[r2SCAN+U] MgMnScO4 [C2/c]: net moment = 0.00 μB per atom
[r2SCAN+rVV10] AsBMg4Se4 [Cm, no. 8]: net moment = 0.00 μB per atom
[DFT (r2SCAN)] Ru3Sr5 [P321, no. 150] (remark: the magnetic order is undecided): net moment = 0.02 μB per atom
[DFT (r2SCAN)] C2Pb7 [P-1, no. 2]: net moment = 0.00 μB per atom
[DFT (r2SCAN)] La10ThCoNiSb11 [P1] (remark: the magnetic order is undecided): net moment = 0.00 μB per atom
[r2SCAN+rVV10] HfMn2Se4 [P21/m, no. 11]: net moment = 0.00 μB per atom
[DFT (r2SCAN)] B3Ta4 [I41/amd, no. 141]: net moment = 0.00 μB per atom
[DFT (r2SCAN)] Cr5Ge [P-3m1, no. 164]: net moment = 0.33 μB per atom
[DFT (r2SCAN)] MgMo2N4Sr [P-3m1, no. 164]: net moment = 0.00 μB per atom
[DFT (r2SCAN)] CaCrSi [P4/nmm, no. 129]: net moment = 0.00 μB per atom
[DFT (r2SCAN)] N3NbZr [R3c, no. 161]: net moment = 0.00 μB per atom
[r2SCAN+rVV10] AlOPZn [P2, no. 3]: net moment = 0.00 μB per atom
[r2SCAN+rVV10] CuO5TeTi [P21/c, no. 14]: net moment = 0.00 μB per atom
[DFT (r2SCAN)] BCo7Pt [F-43m, no. 216]: net moment = 1.29 μB per atom
[r2SCAN+U] FFeLiO4S [P-1, no. 2]: net moment = 0.00 μB per atom
[DFT (r2SCAN)] Co2InNi3 [Cmmm, no. 65] (remark: the magnetic order is undecided): net moment = 0.85 μB per atom
[r2SCAN+rVV10] Al2O6SnZn [C2/m, no. 12]: net moment = 0.00 μB per atom
[DFT (r2SCAN)] Au5FGe3 [P-62m, no. 189]: net moment = 0.00 μB per atom
[r2SCAN+U] Cu3LiO4 [C2/m, no. 12]: net moment = 0.00 μB per atom
[DFT (r2SCAN)] CuIn3Si2 [P2/m, no. 10]: net moment = 0.00 μB per atom
[DFT (r2SCAN)] CsNiO2 [C2/m, no. 12] (remark: the magnetic order is undecided): net moment = 0.00 μB per atom
[r2SCAN+rVV10] BaIn2Te2Se2 [Cccm]: net moment = 0.00 μB per atom
[r2SCAN+U] VWO4 [I41md]: net moment = 0.50 μB per atom
[DFT (r2SCAN)] Co2Pt3 [P4132, no. 213]: net moment = 1.10 μB per atom